DFT results

formula; system; theory; remark; energy relative to the polar phase [meV per 4-atom cell]
monolayer GeS in the SnS structure; at +4% strain along the armchair axis with the other axis held, in a form with the cell's two metals shifted opposite ways, on the polar form's lattice; r2SCAN+rVV10; not checked against measurements; 255.87
monolayer SnSe in the SnS structure; -4% biaxial strain, nonpolar reference structure in the polar cell; r2SCAN+rVV10; not checked against measurements; 21.20
monolayer GeSe in the SnS structure; at -2% biaxial strain, in a form with the cell's two metals shifted opposite ways, on the polar form's lattice; r2SCAN+rVV10; "not checked against measurements; the gap closes away from the polar form, so it's sensitive to the k-mesh"; 221.19
SnS-structured SnS in the monolayer limit; at +2% biaxial strain, in a form with the polar displacement turned along the zigzag axis, on the polar form's lattice; LDA; not checked against measurements; 3.15